Calculated properties

Crystal  Case  Method  Remark  Result
amorphous SiO2 with 4.1 OH per nm²  band of the scissor of CH2 bonded to C and Si (one mode per cell) at the reacting site after the step O-H* + O-Si(nPr)Cl2* → (O)2Si(nPr)Cl* + HCl (earlier: Si(nPr)Cl3 binds at O-H and loses Cl as HCl), 1.5 nm² cell  r2SCAN+rVV10  not checked against measurements; one small patch, and a learned potential made the glass; the product may have lower forms  out-of-plane IR intensity per cell 4.4 km/mol
silicon (001) (clean, 2x1 reconstruction)  band of the Si-N stretch of NH2 bonded to Si (one mode per cell) at the reacting site after the step NH3(g) → NH2* + H* (at the two atoms of one dimer (bare Si and bare Si)), 2.4 nm² cell  rev-vdW-DF2  not checked against measurements; the product may have lower forms  out-of-plane IR intensity per cell 12 km/mol
a-InGaZnO4 with 6.9 surface OH sites per nm²  band of the umbrella of CH3 bonded to Al (2 modes per cell) at the reacting site after the step O-H* + AlMe3 → O-AlMe2* + CH4, 1.2 nm² cell  rev-vdW-DF2  not checked against measurements; one small patch, and a learned potential made the glass; the product may have lower forms  out-of-plane IR intensity per cell 6.6 km/mol
β-Si3N4(0001) with 6.0 NH2 and 6.0 NH per nm²  band of the N-C stretch of CH3 bonded to N (mixed with the C-C stretch of CH3 bonded to C; the lower in wavenumber of 2 such; one mode per cell) at the reacting site before the step N-Hf(NH2)(NEtMe)2* + NH3 → N-Hf(NH2)2(NEtMe)* + HNEtMe (earlier: Hf(NEtMe)4 binds at N-H and loses NEtMe as HNEtMe, then NH3 replaces the grafted group's NEtMe with NH2, releasing HNEtMe), 1.5 nm² cell  PBEsol  not checked against measurements; rough, from few k-points  per-cell infrared absorption intensity summed over x and y in the surface plane 130 km/mol
amorphous HfO2 with 6.7 OH per nm²  band of the bend of OH bonded to Hf (mixed with the Hf-O stretch of OH bonded to Hf; bend of OH bonded to two Hf; one mode per cell) at the reacting site before the step O-H* + SiMe3(NMe2) → O-SiMe3* + HNMe2, 1.2 nm² cell  PBEsol  not checked against measurements; one small patch, and a learned potential made the glass; less sure, as it couples to atoms that were held  out-of-plane IR intensity per cell 13 km/mol
(2×2)-O/Ru(0001), 0.25 ML in hcp hollow sites  band of the C-C stretch of CH bonded to two C and Ru (mixed with the bend of CH bonded to two C and Ru; the 2nd highest in wavenumber of 4 such; 2 modes per cell) at the reacting site after the step RuCp2 → Ru(C5H5)* + C5H5*, 1.0 nm² cell  r2SCAN+rVV10  not checked against measurements; the product may have lower forms  out-of-plane IR intensity per cell 0.0 km/mol
bare iridium (111) substrate  band of the antisymmetric C-H stretch of CH3 bonded to Ir (2 modes per cell) at the reacting site before the step Me* + H* → CH4 (earlier: CH4 dissociates at a bond to H), 1.0 nm² cell  rev-vdW-DF2  not checked against measurements  out-of-plane IR intensity per cell 0.0 km/mol
bare copper (111) substrate  band of the symmetric Mo-Cl stretch of Cl bonded to Cu and Mo (one mode per cell) at the reacting site after the step MoOCl4 → MoOCl3* + Cl*, 0.9 nm² cell  rev-vdW-DF2  not checked against measurements; the product may have lower forms  out-of-plane IR intensity per cell 2.3 km/mol
germanium (100)-(2×1) surface with one SH group and one hydrogen atom per dimer and the groups lined up on one side of the row  band of the Ge-H stretch of GeH bonded to three Ge (one mode per cell) at the reacting site after the step S-H* + MoO2Cl2 → S-MoO2Cl* + HCl, 1.3 nm² cell  rev-vdW-DF2  not checked against measurements; the product may have lower forms  out-of-plane IR intensity per cell 7.8 km/mol
bare molybdenum (110) substrate  band of the antisymmetric C-H stretch of CH3 bonded to three Mo (one mode per cell) at the reacting site after the step Pt(MeCp)Me3 → Pt(MeCp)Me2* + Me*, 1.1 nm² cell  r2SCAN+rVV10  not checked against measurements; other bonds also changed, which the equation doesn't show; the product may have lower forms  out-of-plane IR intensity per cell 0.0 km/mol
hydroxylated (0001) surface of α-Al2O3 at a bridging OH coverage of 15.3 nm⁻²  band of the bend of OH bonded to two Al and Ru (the 3rd highest in wavenumber of 3 such; 2 modes per cell) at the reacting site after the step O-H* + Ru(EtCp)2 → O-Ru(EtCp)* + EtCpH, 1.4 nm² cell  PBEsol  not checked against measurements; the product may have lower forms; rough, from few k-points  per-cell infrared absorption intensity summed over x and y in the surface plane 470 km/mol